Simulation summary

At the r²SCAN level, AlGa3Te4 [Pm-3m] (remark: doubtful) shows an energy of mixing from GaTe and AlTe in the Fm-3m structure of -7.441 meV/atom.